Ba₅Sb₂OSe (space group P4/mmm); SevenNet-0 (machine-learned potential) (remark: without LO-TO splitting); ω_max(Γ): 241 cm^-1
Pd2NiSn (space group P4/nmm); PBEsol (remark: without LO-TO splitting); ω_max(Γ): 229 cm^-1
sodium tin hydride NaSnH (space group P2₁/m); r2SCAN (remark: without LO-TO splitting); ω_max(Γ): 1458 cm^-1
cadmium tin zinc telluride CdSnZn₂Te₄ (space group C2/m); MACE-MPA-0 (machine-learned potential) (remark: without LO-TO splitting); ω_max(Γ): 125 cm^-1
Sn₇Ge₅Si₂ (space group Cm); PET-MAD-S 1.6 (machine-learned potential) (remark: without LO-TO splitting); ω_max(Γ): 359 cm^-1
cesium rubidium palladium carbide CsRbPdC₂ (space group P3m1); PBEsol (remark: without LO-TO splitting); ω_max(Γ): 1826 cm^-1
Ti-Ag-Al compound TiAgAl (space group P6₃/mmc); PET-OMat-S (machine-learned potential) (remark: without LO-TO splitting); ω_max(Γ): 301 cm^-1
RbHSe (space group P2₁/m); PBEsol (remark: without LO-TO splitting); ω_max(Γ): 2277 cm^-1
CaSrTeO₅ (space group Cm); r2SCAN (remark: without LO-TO splitting); ω_max(Γ): 754 cm^-1
Ni5SnP (space group P4/mmm); SevenNet-l3i5 (machine-learned potential) (remark: without LO-TO splitting); ω_max(Γ): 354 cm^-1
Mo₆PbC₃Ge₄ (space group R3m); PET-MAD-S 1.6 (machine-learned potential) (remark: without LO-TO splitting); ω_max(Γ): 893 cm^-1
rubidium titanium bromide Rb₂TiBr₅ (space group P4/mmm); SevenNet-l3i5 (machine-learned potential) (remark: without LO-TO splitting); ω_max(Γ): 227 cm^-1